Calculated properties

[HSE06-D3(BJ) on r2SCAN+rVV10 geometries] one H2O molecule on free-standing monolayer h-BN, 13-atom hole (three rings about one B), 9 rim atoms each with one H, activated complex for permeation: calculated zone-center energy gap in a periodic sheet of 92 atoms = 5.11 eV